r²SCAN+rVV10 run on C12H8F2OS (P-1) finished: average net Bader charge per C atom = -0.03 e, average net Bader charge per H atom = 0.09 e, average net Bader charge per O atom = -1.31 e, average net Bader charge per S atom = 2.30 e, average net Bader charge per F atom = -0.67 e
r²SCAN run on Rh2PtIn3 (P-3m1) finished: total DOS at the Fermi energy calculated with SOC = 0.52 per eV per atom